{"compound": "layered hexagonal AlN co-doped with 16.7 cat% Mg and 16.7 cat% Si, held flat", "system": "clamped to the wurtzite phase's (0001) plane at -3% biaxial strain, one quasi-random Al32Mg8Si8N48 cell", "method": "r²SCAN+rVV10", "remark": "not checked against measurements", "energy above the wurtzite film [meV per formula unit]": 646.0}
{"compound": "diamond cubic Si", "space_group": "Fd-3m", "system": "Se on Si's site next to Zn on Si's site, net spin 1 μB at charge +1 and 0 μB at charge 0", "method": "DD-r²SCAN", "remark": "from an extrapolated curve; such barriers missed their lab check, and real ones can be far lower", "classical activation energy for electron capture at charge +1, from the CC diagram [eV]": 1.59, "ΔE_b for hole capture, q = 0 (classical, from potential energy curves along the configuration coordinate) [eV]": 0.01, "non-radiative hole-capture barrier by Marcus theory, starting from charge state 0 [eV]": 0.01}
{"compound": "amorphous SiO₂ with a surface OH density of 4.1 nm⁻²", "system": "reaction (O)2Ta(NMe2)3* + H2O → (O)2Ta(NMe2)2(OH)* + HNMe2 (co-reactant's ligand exchange; following O-H* + Ta(NMe2)5 → O-Ta(NMe2)4* + HNMe2 and then O-H* + O-Ta(NMe2)4* → (O)2Ta(NMe2)3* + HNMe2; the grafted Ta is bonded to two O of the surface), 1.45 nm² cell", "method": "r²SCAN+rVV10", "remark": "one patch of a glass that a learned potential made", "newly formed Ta–O bond distance in the final state [Å]": 1.92}
{"compound": "the aqueous cleavage of the Si-C bond of Si(OH)3-CH3 (a cluster model of a low-k organosilicate) by F⁻", "system": "6 further explicit waters, etchant at 1 mol/L, associative path", "method": "r²SCAN-D4/SMD//B3LYP-D4", "remark": "this method missed its lab check", "G_rel of the reactant complex (RC) at 25 °C, with the infinitely separated reactants set to zero [kJ/mol]": 0.7, "G(TS1) − G(separated reactants) for Si–F formation at 25 °C [kJ/mol]": 46.7, "G(adduct intermediate) − G(separated reactants) at 25 °C [kJ/mol]": 40.2, "ΔG(isolated reactants → transition state 2) for Si–C cleavage accompanied by H transfer at 25 °C [kJ/mol]": 140.2, "G_rel of the product complex (25 °C, reference: infinitely separated reactants) [kJ/mol]": -86.3}
{"compound": "antipolar Pbca ZrO₂ (001) slab in vacuum (2 cation layers)", "system": "indexed on a 10.1 × 5.3 × 5.1 Å cell, bare", "method": "r²SCAN+rVV10", "remark": "not checked against measurements; the film left that phase as it relaxed, and what it became depends on the search", "average surface M–O_4c bond length [Å]": 2.20, "mean Bader charge q_B of μ_4-O at the surface [e]": -1.38}
{"compound": "a-InGaO (In:Ga = 1:2)", "system": "O atom (bonded to 1 In and 3 Ga; 3.06 Å from the defect) at an O vacancy holding one H (charge +1; as H on metal; the missing O was bonded to 2 In and 1 Ga; nearest metals Ga at 1.7 Å, In at 2.1 Å, In at 2.3 Å, Ga at 3.4 Å and Ga at 3.5 Å)", "method": "HSE06 on r²SCAN geometries", "remark": "such values missed their lab check; a learned potential made the glass", "¹⁷O NMR quadrupolar coupling parameter C_Q [MHz]": 3.13}
{"compound": "α-Al2O3", "space_group": "R-3c", "system": "C on O's site, net spin 1 μB at charge +1 and 2 μB at charge 0", "method": "HISS", "remark": "one charge is never the lowest (negative U); a lower electronic state was found; such values missed their lab check", "reorganization energy in charge state +1, from the optimized geometry of charge state 0 [eV]": 2.00, "reorganization energy in charge state 0, from the optimized geometry of charge state +1 [eV]": 5.52}
{"compound": "orthorhombic TiSi₂", "space_group": "Fddd, no. 70", "system": "free-standing 1.07 nm thick (001) film, with a the shortest axis and c the longest, 5 atomic layers, with 5.1 Cl atoms/nm² adsorbed in an ordered layer on the top face, 300 K, current along [1-10]", "method": "RPBE on rescaled r²SCAN geometries", "remark": "not checked against measurements", "ballistic-limit G/W [G₀/nm]": 4.53, "G_ballistic/A [×10¹⁵ S/m²]": 0.326, "ballistic conductance per unit area normalised by its bulk value": 0.532, "CRTA conductivity divided by the bulk value at identical τ": 0.347}
{"compound": "reaction MoO2(acac)2(g) + 1/2 CH3OH(g) → Mo(s) + 13/2 CO(g) + 4 CH4(g)", "system": "acac: acetylacetonate", "method": "ωB97M-V with measured sublimation enthalpies", "remark": "this method missed its lab check", "reaction enthalpy at 298 K [eV]": 2.74}
{"compound": "atomic Ru adsorbed on Ru/Si-terminated CsCl-type RuSi(110) precovered with 14.4 Si per nm²", "system": "0.97 nm² cell", "method": "optB88-vdW//rev-vdW-DF2", "remark": "the same calculation in rev-vdW-DF2 missed its lab check on clean surfaces", "formation energy relative to the Ru bulk phase [eV]": -0.39, "change in adsorbate binding energy from the clean surface (positive = weakened, negative = strengthened) [eV]": -2.16}
{"compound": "substitutional Sn on the Nb site in amorphous NbN", "system": "mean over sites", "method": "PBEsol on r²SCAN geometries", "remark": "not checked against measurements; a learned potential made the glass", "energy of substitution with Sn and Nb chemical potentials taken from the bulk elements [eV]": 3.75}
{"compound": "4H-SiC", "space_group": "P6₃mc, no. 186", "system": "Sc incorporated on the Si sublattice, 4H polytype, charge -1, on the Si site with 4 C at 1.88 to 1.89 Å, atom: C with 3 Si at 1.82 to 1.83 Å and 1 Sc at 2.11 Å, 2.1 Å from the defect", "method": "r²SCAN ΔSCF", "remark": "such values missed their lab check", "C 1s binding energy shift with respect to the corresponding site in the pristine bulk [eV]": -1.40, "C 1s core-level shift with respect to the site-averaged pristine bulk value [eV]": -1.43, "initial-state component of the carbon 1s XPS chemical shift, referenced to the same crystallographic site in the defect-free host [eV]": -1.35, "screening contribution to the C 1s binding-energy shift with respect to the corresponding site in the pristine crystal [eV]": -0.05}
{"compound": "TaB2", "space_group": "P6/mmm", "system": "interstitial F, most stable site, F next to 1 B", "method": "DFT-r2SCAN", "remark": "the real crystal is probably full of vacancies, unlike this ideal one", "lowest of the three local vibrational mode energies of F (host atoms fixed) [meV]": 56, "second-lowest of the three local vibrational mode energies of F (host atoms fixed) [meV]": 56, "vibrational quantum hν of F in a rigid host (stiffest of three modes) [meV]": 56}
{"compound": "the reaction Al(C2H5)3* → Al(C2H5)2* + C2H5* on Al-terminated γ-TiAl(110) precovered with 6.6 I per nm²", "system": "1.37 nm² cell", "method": "RPBE//rev-vdW-DF2", "remark": "the surface itself rearranges; may include a further rebuilding of the surface; only an estimate, as no saddle converged; the reactant is unbound in this method, so this means little", "E_a from the adsorbed reactant [eV]": 2.19}
{"compound": "bare AlN(10-10)", "system": "Si atom (in H7NSi3; bonded to 3 H and N) of reacted trisilylamine (split into H7NSi3 (on N) and 2 × H (on Al)), coverage 1.08 per nm²", "method": "r²SCAN+rVV10", "remark": "other products may be lower", "d(Si–H) [Å]": 1.48, "d(Si–N) [Å]": 1.76, "height above the topmost non-hydrogen atom of the adsorbate-free surface [Å]": 4.1}
{"compound": "wurtzite ZnO", "space_group": "P6₃mc, no. 186", "system": "C incorporated on the O sublattice, net spin 3 μB at charge +1 and 2 μB at charge 0", "method": "DD-r²SCAN", "remark": "one charge is never the lowest (negative U); such values missed their lab check", "vertical emission energy for radiative capture of an electron by the defect in charge state +1 [eV]": 0.59, "vertical photoionisation energy for electron release from charge state 0 [eV]": 2.36, "vertical emission energy for recombination of a valence band hole with the defect in charge state 0 [eV]": 0.99, "vertical optical transition energy for hole ionization at q = +1 [eV]": 2.76}
{"compound": "W(110)/a-SiO₂/W(110) (+1.8 O/nm²)", "system": "O atom (bonded to 1 Si at 1.64 Å and 2 W at 2.07 to 2.20 Å; 2.5 Å from the defect's centre; 1.6 Å into the amorphous SiO2 from the electrode's outer plane) at a W vacancy (in the electrode's outer plane) in a stack", "method": "DFT-r2SCAN", "remark": "one small model of the interface; the stack has a lower, rebuilt form", "O Bader charge (ground state) [e]": -1.49, "electron gain on the core-hole atom in bands within about 1 eV of the Fermi level": -0.04}
{"compound": "the reaction SiH3CH3* → SiH2CH3* + H* on Si-terminated IrSi(011) (axes b < a < c) precovered with 7.6 Si per nm²", "system": "1.57 nm² cell", "method": "RPBE//rev-vdW-DF2", "remark": "the reactant is unbound in this method, so this means little", "E_a from the adsorbed reactant [eV]": 0.35}
{"compound": "Ti₅Si₃(0001), Si/Ti-terminated: cyclo[CH₂CH₂CH₂CHCH]* → cyclo[CH₂CH₂CHCHCH]* + H*", "method": "r²SCAN+rVV10//rev-vdW-DF2", "remark": "not checked against measurements; run without spin, with rev-vdW-DF2's change with spin added; the program warned about an electronic state", "reaction energy E_rxn, non-interacting separate adsorbates [eV]": -0.88}
{"compound": "one vanadium atom on free-standing monolayer 1H-MoSe₂ with a vacancy of one molybdenum and three of its selenium neighbours (cut from the upper face)", "system": "where it lands from above, in a periodic sheet of 77 atoms", "method": "r²SCAN+rVV10", "energy of the highest occupied state referenced to the atom-side vacuum level [eV]": -5.38, "LUMO energy referenced to vacuum at the atom-bearing face [eV]": -4.82}
{"compound": "reduction [Sn(C₆H₄O₂)(OH)₃(H₂O)]⁻ + 2 H⁺ + 2 e⁻ → [Sn(C₆H₄O₂)(OH)]⁻ + 3 H₂O in aqueous solution", "system": "ligand, in any protonation state: catecholate", "method": "r²SCAN-D4/SMD//B3LYP-D4 with 12 explicit outer waters", "remark": "the method's mean absolute error on like measurements is 0.30 V", "E⁰ vs. standard hydrogen electrode [V]": -0.04}
{"compound": "O-doped Σ19 (116)[11̄0] symmetric tilt grain boundary in bcc W", "system": "one solute atom per 0.62 nm²", "method": "RPBE", "remark": "only its sign in r2SCAN was checked against measurements", "Rice-Wang strengthening energy per solute atom (positive = strengthening, negative = embrittling), solute left at its as-cleaved site [eV]": -1.67}
{"compound": "the reaction MoCl4* → MoCl3* + Cl* on Si-terminated tetragonal MoSi2(112) precovered with 6.5 CH3 per nm²", "system": "1.24 nm² cell", "method": "harmonic transition-state theory on optB88-vdW//rev-vdW-DF2", "remark": "the same calculation in rev-vdW-DF2 missed its lab check on clean surfaces' barriers; the surface itself rearranges; the layer rearranges into a higher form than its reference, and a lower one may exist; the layer has a lower arrangement that the search missed; may include a further rebuilding of the surface; may be too fast, as any rise to the separated fragments isn't counted", "log10(k_1/s⁻¹), forward step, T = 200 °C": 9.3, "log10(k_1/s⁻¹), forward step, T = 300 °C": 9.9, "log10(k_1/s⁻¹), forward step, T = 400 °C": 10.3}
{"compound": "second transition state in the aqueous cleavage of the Ge-O bond of GeF3-OSi(OH)3 (a cluster model of a silicate of Ge) by HF2⁻", "system": "3 further explicit waters, etchant at 1 mol/L, associative path; at this point: Ge-O forms", "method": "ωB97M-V/SMD//B3LYP-D4", "Wiberg bond index of the Ge–O bond to the leaving group": 0.71, "q_IAO(central Ge) [e]": 1.91, "charge of the departing O atom in the intrinsic atomic orbital basis [e]": -0.98, "Wiberg index for the partially formed Ge-O bond": 0.04}
{"compound": "diamond (C)", "system": "interstitial C, charge +1, D2 but nearly D2d symmetry, local vibrational mode: the 2nd highest of 2", "method": "HSE06 at r²SCAN's lattice", "harmonic frequency [cm^-1]": 1539}
{"compound": "reactant complex of the gas-phase abstraction SiH(N(CH3)2)3 + Cl → Si(N(CH3)2)3 + HCl", "system": "doublet", "method": "PBE0-D3(BJ)//ωB97X-D3(BJ)", "remark": "not checked against measurements", "enthalpy relative to the separated reactants at 298 K [kJ/mol]": -96.7}
{"compound": "cubic ordered Mg₀.₇₅Cd₀.₂₅Te", "space_group": "P4̄3m, no. 215", "system": "Na incorporated on the Mg sublattice, an ordered alloy", "method": "DD-RSH-CAM", "remark": "a lower state may be missing; a further charge may be stable; this method missed its lab check", "most positive thermodynamically stable charge state [e]": 1, "minimum stable charge state [e]": -1}
{"compound": "the second intermediate in the aqueous cleavage of the Ge-N bond of GeF3-NH2 (a cluster model of the oxidised surface of a nitride of Ge) by H2O2 (keeping its O-O bond)", "system": "3 further explicit waters, etchant at 1 mol/L, associative path; at this point: adduct", "method": "ωB97M-V/SMD//B3LYP-D4", "Wiberg bond index of the Ge–N bond to the leaving group": 0.78, "q_IAO(central Ge) [e]": 1.81, "charge of the departing N atom in the intrinsic atomic orbital basis [e]": -0.93, "Wiberg bond order (WBO) of the new germanium–oxygen bond": 0.67}
{"compound": "YAG (Y₃Al₅O₁₂)", "system": "interstitial K, in the growth that favours it most, with chemical potentials relative to the elements of 0 eV for K", "method": "r²SCAN with HSE06 band edges", "remark": "a lower state may be missing; not checked against measurements", "formation energy (charge +1, Fermi level at VBM) [eV]": 2.25, "formation energy (charge -1, Fermi level at VBM) [eV]": 15.20, "E_form (E_F at midgap) [eV]": 5.38}
{"compound": "a-InZnO (In:Zn = 1:5)", "system": "Zn atom (bonded to 4 O; 2.66 Å from the defect) at interstitial H (charge +1; as a hydroxyl; nearest metals Zn at 2.2 Å, Zn at 2.3 Å, Zn at 2.4 Å, Zn at 2.5 Å and Zn at 2.6 Å)", "method": "DFT-r2SCAN", "remark": "not checked against measurements; a learned potential made the glass; without the cell's charged background, about 0.2 eV higher per unit of positive charge; with the core hole its sign may differ", "initial-state Zn 1s core-level binding energy shift relative to the Zn average in the defect-free film [eV]": -0.07, "Zn 1s binding energy shift without final-state effects, relative to the same atom in the absence of the defect [eV]": -0.04}
{"compound": "adsorbate-free Cu (111) facet", "system": "N atom (in C6H18N3Sn; bonded to 2 C and Sn; one of 2 alike) of reacted Sn(NMe2)4 (split into C6H18N3Sn (on Cu) and C2H6N (on Cu)), coverage 0.67 per nm²", "method": "PBEsol ΔSCF on r²SCAN+rVV10 geometries", "remark": "its lab check passed, but had no case like this; other products may be lower", "BE(N 1s) relative to the Fermi edge with single-line experimental calibration [eV]": 397.64}
{"compound": "hydroxyl-terminated MgO(111) (bridging OH, 13.1 nm⁻²)", "system": "band of the antisymmetric Mg-O stretch of O bonded to Hf and three Mg (one mode per cell) at the reacting site after the step O-H* + Hf(NMe2)4 → O-Hf(NMe2)3* + HNMe2, 0.9 nm² cell", "method": "r²SCAN+rVV10", "remark": "the product may have lower forms; less sure, as it couples to atoms that were held", "participation of the named motion in the band [%]": 39}